Calculated properties

compound	case	functional	remark	relative energy of substitutional Mo, referenced to the most stable Mo state there [eV]
interfacial diffusion of Mo along the Ti-terminated Ir(111)–TiN(111) coincidence boundary	matched at 16:13 surface cells, rotated by 13.9°, TiN strained by 0.8% and 0.8%	DFT-PBEsol	the same calculation in r2SCAN missed its lab check; an idealized interface	0.00